Computed values

HSE gives extra O atom at an interstitial site near the amorphous HfO$_2$/amorphous InGaZn$_4$O$_7$ interface (0.5 Å into the amorphous InGaZn4O7 from interface 1, bonded to 2 O at charge +2, bonded to 2 Hf + 1 Zn at charge -2) (remark: one site in one model; a metastable level; its depth differs with its charge; this method missed its lab check; includes rebonding) a mass-weighted displacement ΔQ between charge states +2 and +1 of 18.8 amu^½ Å.

r²SCAN predicts that the Si$_{C}$ defect in 3C-CSi (net spin 1 μB at charge +1 and 0 μB at charge 0) has a mass-weighted displacement ΔQ between charge states +1 and 0 of 0.57 amu^½ Å and a largest shift in atomic position between the relaxed +1 and 0 charge states of 0.04 angstrom.

DD-r2SCAN predicts that Ge on Si's site next to Pt on Si's site in diamond cubic Si (space group Fd-3m) (net spin 0 μB at charge 0 and 1 μB at charge -1) (remark: the spin is unsure; the pair isn't bound at some charges) has a mass-weighted displacement ΔQ between charge states 0 and -1 of 3.02 amu^½ Å and a largest shift in atomic position between the relaxed 0 and -1 charge states of 0.19 angstrom.

HISS gives a vacancy of In next to a vacancy of O in bixbyite In2O3 (space group Ia-3) (on the In site with 6 O neighbours at a mean 2.19 Å, net spin 1 μB at charge 0 and 0 μB at charge -1) (remark: one charge is never the lowest (negative U)) a mass-weighted displacement ΔQ between charge states 0 and -1 of 3.40 amu^½ Å and a largest shift in atomic position between the relaxed 0 and -1 charge states of 0.18 angstrom.